Calculated properties

Q: What does r2SCAN give for Zr₂BeB₃ in Pmma (no spin)?
A: The shear modulus is 189 GPa and the Young's modulus is 434 GPa.

Q: What does r²SCAN+U give for Ba₂PdUO₆ in Fm3̄m?
A: The largest atomic moment is 1.20 μB, the magnetisation is 0.00 T and the lead of parallel spins over the best other order is -1 meV per magnetic atom.

Q: What does r2SCAN give for Cr2V3Se6 in R3?
A: The energy above competing phases is 18 meV/atom.

Q: What does r2SCAN give for ordered Ba₀.₅Sr₁.₅NbMoO₆ in P222?
A: The magnetic moment is 0.00 μB per atom.

Task: estimate the r2SCAN result for Li₂ZrAu in F4̄3m.
Answer: formation energy -0.24 eV per atom

Task: estimate the r2SCAN result for Li₃CuO₂ in Ibam.
Answer: magnetic moment 0.00 μB per atom

Q: What does r2SCAN give for Na₂AgI₄ in P6₃/mmc (remark: the magnetic order is undecided)?
A: The magnetic moment is 0.00 μB per atom.

Q: What does r2SCAN give for La₂MnO₂Se₂ in Ibam?
A: The calculated least direct gap is 2.53 eV.

Q: What does r²SCAN+rVV10 give for KAg₄Br₅ in C222₁?
A: The formation energy is -0.70 eV per atom.

Q: What does r2SCAN give for ZnMn₂GeN₄ in I4̄2m?
A: The largest atomic moment is 3.34 μB, the magnetisation is 1.00 T, the size of the spin polarisation at Fermi level is 100 % and the lead of parallel spins over the best other order is 13.8 meV per magnetic atom.

Task: estimate the G0W0 with the Wannier-Mott model (from r²SCAN) result for La3Cu3Sb4 in I-43d.
Answer: energy of the lowest direct exciton by G0W0 and the Bethe-Salpeter equation 0.66 eV

Q: What does r2SCAN give for TiMnP in P6̄2m?
A: The largest atomic moment is 2.40 μB, the magnetisation is 0.18 T, the size of the spin polarisation at Fermi level is 3 % and the lead of parallel spins over the best other order is -95 meV per magnetic atom.

Task: estimate the r2SCAN result for ScNi2Zn3 in P6/mmm.
Answer: bulk modulus 125 GPa

Task: estimate the r²SCAN+D4 result for P₄S₁₂ in P1.
Answer: formation energy -0.07 eV per atom

Task: estimate the r²SCAN+rVV10 result for MgMn₂Te₃ in P6₃/mcm.
Answer: largest atomic moment 4.40 μB, magnetisation 0.00 T and lead of parallel spins over the best other order -115 meV per magnetic atom

Task: estimate the r2SCAN result for Li7Ni in Fm-3m.
Answer: density 1.37 g/cm³, energy above competing phases 124 meV/atom, cohesive energy 1.84 eV/atom and states at Fermi level 0.38 per eV per atom

Task: estimate the PBE result for MnO in P42/mnm.
Answer: formation energy -1.33 eV per atom
Experiment gives MnO (cubic, Fm-3m) a formation enthalpy of -385.1 kJ/mol (298 K).

Task: estimate the r²SCAN+rVV10 result for PbB₂O₃F₂ in P31m.
Answer: formation energy -2.64 eV per atom

Task: estimate the r²SCAN+U result for sarcopside-type nickel phosphate (remark: the magnetic order is undecided).
Answer: largest atomic moment 1.72 μB, magnetisation 0.17 T and lead of parallel spins over the best other order -5 meV per magnetic atom

Q: What does r2SCAN give for MnBeSi in P4/nmm?
A: The largest atomic moment is 2.34 μB, the magnetisation is 0.00 T, the size of the spin polarisation at Fermi level is 0.0 % and the lead of parallel spins over the best other order is -59.4 meV per magnetic atom.

Task: estimate the HSE06 result for PbLuO2F in P21/c.
Answer: calculated least direct gap 4.07 eV

Q: What does r2SCAN give for SrNiZn in C2/m?
A: The formation energy is -0.14 eV per atom.

Task: estimate the PBE result for CaSnGeF6 in Cc.
Answer: formation energy -2.75 eV per atom

Task: estimate the r²SCAN+rVV10 result for KOH·3H2O in Amm2.
Answer: magnetic moment 0.00 μB per atom